First-principles data

According to r2SCAN, MnFe3Pd intermetallic (I4mm) has a mean atomic volume of 13.0 Å³ per atom. According to r2SCAN, PtCuGaZn intermetallic (F-43m) (in the PtCuGaAl lattice) has a density of states within about 0.2 eV of the Fermi energy of 0.266 states/eV per atom and a mean magnitude of the group velocity on the Fermi surface of 11.90 10⁵ m/s. At the PET-OMat-S (machine-learned potential) level, PtCo3Ni intermetallic (R3m) shows a C44 of 78.91 GPa, a VRH Poisson's ratio of 0.292, an aggregate compressional wave velocity VP of 5.348 km s⁻¹, a transverse acoustic velocity vT in polycrystalline form of 2.897 km s⁻¹ and a Debye temperature from elastic constants of 419.2 K. According to PBEsol, Ru9Pt (P-6m2) has a mean atomic volume of 13.5 Å³ per atom.